Simulation summary

monoclinic P21/c HfO₂ with 6.25% cation-site Lu doping and 1.56% of O sites vacant for charge compensation, clamped to the polar phase's (001) plane at -2% biaxial strain, in its own lowest orientation, one quasi-random Hf30Lu2O63 cell by PBEsol (remark: not checked against measurements) → shortest lattice parameter of the pseudocubic cell 4.928 Å, intermediate pseudo-cubic cell parameter 5.131 Å, longest edge of the pseudocubic cell 5.358 Å
interstitial O atom in the vicinity of the a-Al₂O₃/a-In₃GaZn₂O₈ interface, 7.3 Å into the amorphous In3GaZn2O8 from interface 2, bonded to 1 In + 1 O + 1 Zn at charge +2, bonded to 2 In + 2 Zn at charge -2 by HISS (remark: one site in one model; a metastable level in HSE06; not converged with the cell's size; the same calculation in HSE06 missed its lab check) → thermodynamic transition level ε(+2/+1) relative to the valence band maximum of amorphous In₃GaZn₂O₈ 1.44 eV
elemental ruthenium [P6₃/mmc, No. 194], ordered alloy with Hf substituting for 1 of 16 Ru atoms, neutral Ru15Hf cell of symmetry P-6m2, in tension along [0001], other stresses relaxed by r²SCAN (remark: not checked against measurements; run without spin, though a magnetic state lies lower at the highest stress; earlier instabilities weren't tested; the pure host has one before its peak) → ideal tensile strength σ_ideal at the first Cauchy stress maximum 34.1 GPa, nominal tensile strain at the stress maximum 12.5 %, Δσ_ideal/σ_ideal(pure host) -24.9 %
wurtzite gallium mononitride [P6₃mc, No. 186], vacancy-Sn pair (VN–SnGa), charge +1, spin 1/2, about C1 symmetry, nucleus: Ga with 4 N at 1.94 to 1.96 Å, 5.18 Å from the atom with the most spin by HSE06 (remark: the isotropic part lacks core polarization) → smallest-magnitude principal value of the ⁶⁹Ga hyperfine tensor 45.1 MHz, ⁶⁹Ga A-tensor eigenvalue of intermediate magnitude 45.3 MHz, largest-magnitude principal value of the ⁶⁹Ga hyperfine tensor 55.4 MHz
Si-O bond cleavage in Si(OH)₃-OH by HF₂⁻ in aqueous solution, 6 further explicit waters, etchant at 1 mol/L, an alternative to the lowest path found, associative path by r2SCAN-D4/SMD//B3LYP-D4 (remark: this method missed its lab check) → Δ‡G at 25 °C (greatest increase from the reactants or any preceding local minimum) 56.8 kJ mol⁻¹
sublimation 1/2 Mg2(tBu)4(s) → MgC8H18(g), molecular crystal, space group P21/c, 4 formula units per primitive cell by r2SCAN-D4//rev-vdW-DF2 (remark: the same calculation in rev-vdW-DF2 missed its lab check on differences between like compounds) → static-lattice sublimation energy 125.4 kJ mol⁻¹, sublimation enthalpy at 298 K from the static energy with a −2RT correction 120.4 kJ mol⁻¹
rutile TiO2 [P42/mnm], Ir on Ti's site, net spin 3 μB at charge +2 and 2 μB at charge +1 by r2SCAN + one-dimensional multiphonon theory with HSE06 coupling (remark: depends on the cell's size; from an extrapolated curve; other routes probably dominate; such values missed their lab check badly, and real capture can be far faster) → σ_n (direct multiphonon, 300 K, q = +2) 1.7e-18 cm²
one F atom on free-standing monolayer H-phase WSe₂ with the closest cross-face pair of Se vacancies by r2SCAN+rVV10 (remark: barely checked against measurements) → energy required to remove the atom from its most stable site to the free-atom state 4.06 eV, relative energy at the most stable site, ½ F₂ reference -3.22 eV, deepest-site energy referenced to an adatom on the defect-free sheet -2.54 eV
the gas-phase dissociative ionization e⁻ + AlCl2(iPr-amd) → AlCl(iPr-amd)⁺ + Cl + 2 e⁻, iPr-amd: N,N'-diisopropylacetamidinato by r2SCAN-D4//ωB97X-D3(BJ) (remark: not checked against measurements) → thermochemical reaction threshold ΔE(0 K) 10.79 eV
amorphous SiO₂ surface with 4.1 OH groups per nm², band of the C-C stretch of CH2 bonded to C and Si (mixed with the C-C stretch of CH3 bonded to C; rock of CH3 bonded to C; one mode per cell) at the reacting site after the step O-H* + Si(nPr)(OMe)3 → O-Si(nPr)(OMe)2* + MeOH, 1.5 nm² cell by rev-vdW-DF2 (remark: one small patch, and a learned potential made the glass; the product may have lower forms) → average bond length for the stretching mode 1.540 Å
2H-MoTe₂ (P63/mmc) substitutionally doped with hafnium to 5.4×10²⁰ cm⁻³ (4.17% of the molybdenum sites), bulk layered crystal, periodic array of neutral dopants, at the undoped r2SCAN+rVV10 lattice, site symmetry mm2, no spin-orbit coupling by TASK on r2SCAN+rVV10 geometries (remark: not checked against measurements; another form is close in energy, and other methods may prefer it; other states lie between the host-like edges) → calculated energy gap change due to doping, between the band edges of host character -0.063 eV
Si₃N₄(0001) (β phase, NH₂: 6.0 nm⁻², NH: 6.0 nm⁻²), Cl atom (in Cl2Sb; bonded to Sb; one of 2 alike) of the adsorbed product of the step N-H* + SbCl3 → N-SbCl2* + HCl, coverage 0.67 per nm² by HSE06 ΔSCF on r2SCAN+rVV10 geometries (remark: its lab check passed, but had no case like this; the product may have lower forms; less sure, as electrons probably drifted into a level that the hole pulls down) → Cl 2p3/2 BE (vs. E_vac of the adsorbate-free surface, one-point calibration to experiment) 203.20 eV
monoclinic P21/c Hf₀.₅Zr₀.₅O₂ with 6.25% cation-site Er doping and 1.56% of O sites vacant for charge compensation, clamped to the polar phase's (001) plane at -2% biaxial strain, in its own lowest orientation, one quasi-random Hf15Zr15Er2O63 cell by HSE06 on r2SCAN+rVV10 geometries (remark: not checked against measurements) → total energy relative to the ferroelectric orthorhombic (Pca2_1) film -38.0 meV per formula unit
near-interface O interstitial at Al₂O₃ on Al₀.₂₅Ga₀.₇₅N(0001), 0.9 Å into the amorphous Al2O3 from interface 1, the Ga face, (0001), of Al0.25Ga0.75N against Al2O3, bonded to 3 Al at charge +1, bonded to 3 Al at charge -2, Fermi level at the VBM of Al0.25Ga0.75N, against O2 molecules by HSE06 (remark: one site in one model; the defect moves or rebonds away from this site; its depth differs with its charge; not checked against measurements) → formation energy of the defect with charge q = +1 0.33 eV
the reaction HCOOH* → HCOO* + H* on Ir(211) precovered with 1.8 CH2CHCH2 per nm², 1.09 nm² cell by rev-vdW-DF2 (remark: the barrier may be too low, as DFT didn't follow the whole path) → stretched O-H bond length in the TS geometry (bond breaking) 1.32 Å, imaginary frequency of the transition state (magnitude, rigid slab) 532 cm-1, Bader charge on the adsorbate in the transition state (net) -0.24 e, ΔZPE‡ (forward) -0.15 eV
first transition state in the aqueous cleavage of the Si-O bond of Si(NH2)3-OSiH3 (a cluster model of silicon oxynitride) by two HF, 3 further explicit waters, etchant at 1 mol/L, its parts already together, associative path; at this point: Si-F forms and H transfer by B3LYP-D4/C-PCM → Si–O distance to the leaving group 1.622 Å, magnitude of the unstable-mode frequency 57 cm-1, r(Si–F, forming) 2.635 Å, attack angle relative to the bond to the leaving group 79 degrees